Simulation summary

PBEsol+DMFT gives FeCoNi3 [Cmcm, no. 63] a calculated E_g of 0.00 eV.
HSE06 gives copper metavanadate [P-1, no. 2] (-1% uniaxial strain along [001]) an atomic volume of 13.0 Å^3/atom.
MS0 predicts that ordered Nb0.8Ta0.2C [I4/m, no. 87] (remark: doubtful: it includes the strain energy of another functional's geometry) has a formation energy per atom of -0.50 eV per atom.
PBEsol predicts that Ag3BiSe4 [I-42m] has an atomic volume of 27.3 Å^3/atom.
HSE06 gives Pd5Al [P4/mmm, no. 123] an average DOS within approximately ±0.2 eV of the Fermi level of 0.687 states/eV per atom.
HSE06 gives Nb10W [C2/m, no. 12] a formation energy per atom of 0.00 eV per atom.
LDA gives Fe2ZnSi [P4/mmm, no. 123] (+4.5% uniaxial strain along [001], other dimensions held) a net magnetization of 0.35 μB per atom.
r²SCAN predicts that SrMgAg2In2 [P-3m1, no. 164] has an atomic volume of 24.9 Å^3/atom.
PBEsol predicts that HfZrSiO6 [I4mm] has a harmonic mean of the directional hole effective masses of 0.992 m₀.
PET-OMAD-S (machine-learned potential) gives Tl2SbBi [P-4m2, no. 115] a Hill shear modulus of 11.97 GPa, a Young's modulus (Voigt–Reuss–Hill average) of 32.08 GPa, an elastic stiffness constant C11 of 52.97 GPa, an elastic stiffness constant C12 of 18.73 GPa, an elastic stiffness constant C13 of 28.75 GPa and an elastic stiffness constant C33 of 42.81 GPa.
PBEsol predicts that ordered Hf0.5Ti0.5O2 [P-421m, no. 113] (-1.6% biaxial strain in the (001) plane) has an atomic volume of 11.1 Å^3/atom.
HSE06 predicts that Li7TaO6 [R3] (+4.5% shear strain between [11-20] and [1-100]) has a calculated minimum vertical band gap of 6.335 eV, a harmonic mean of the directional hole effective masses of 1.161 m₀, a total energy per atom referenced to zero strain of 3.195 meV per atom and a shearing stress of 2.446 GPa.